{"compound": "cubic ScSb(100) deposited on cubic SrO(100)", "method": "r2SCAN+rVV10 with HSE06 band edges", "remark": "this method failed a lab check: a barrier's change between two metals on one substrate", "n-type SBH [eV]": 2.14, "p-type SBH [eV]": 2.64}
{"compound": "Fm-3m LaTe(100) on R-3m CaCN2(11-20)", "method": "r2SCAN+rVV10 with HSE06 band edges", "remark": "this method failed a lab check: a barrier's change between two metals on one substrate", "n-type SBH [eV]": 1.42, "p-type SBH [eV]": 3.43}
{"compound": "P63/mmc C(0001) on P4mm BaTiO3(100), fit 2", "method": "r2SCAN+rVV10 with HSE06 band edges", "remark": "this method failed a lab check: a barrier's change between two metals on one substrate", "n-type SBH [eV]": 2.62, "p-type SBH [eV]": 0.661}
{"compound": "P63/mmc Mo2GaC(0001) on P42/nmc ZrO2(001)", "method": "r2SCAN+rVV10 with HSE06 band edges", "remark": "this method failed a lab check: a barrier's change between two metals on one substrate", "n-type SBH [eV]": 1.35, "p-type SBH [eV]": 4.34}